DFT results

We ran GGA-PBE on Dy6Ni2Sn (Immm, #71) and found that its lattice parameter along the a axis is 9.257 Å, its unit-cell parameter b is 9.711 Å and its cell length c is 10.16 Å. When Cs2NaGaF6 (Fm-3m, #225) is calculated with GGA-PBE, the lattice parameter along the a axis is 8.857 Å, the density is 4.518 g/cm³ and the avg. NN distance r_NN is 2.250 Å. We ran r²SCAN on Pb6SeTe5 (P-3m1, #164) (+2% uniaxial deformation along [11-20]) and found that its lattice parameter along the a axis is 4.588 Å, its cell length c is 22.26 Å, its density is 7.926 g/cm³, its avg. NN distance r_NN is 3.221 Å, its distance from selenium to the closest atom in its first coordination shell is 3.116 Å and its distance from selenium to the furthest atom in its first coordination sphere is 3.151 Å. When Hf3TaNb2C6 (P-3m1, #164) (+1.2% equibiaxial strain in (11-20)) is calculated with GGA-PBE, the lattice parameter along the a axis is 3.245 Å, the cell length c is 16.03 Å, the density is 11.17 g/cm³, the avg. NN distance r_NN is 2.271 Å, the distance from carbon to the closest atom in its first coordination shell is 2.254 Å and the distance from carbon to the furthest atom in its first coordination sphere is 2.347 Å.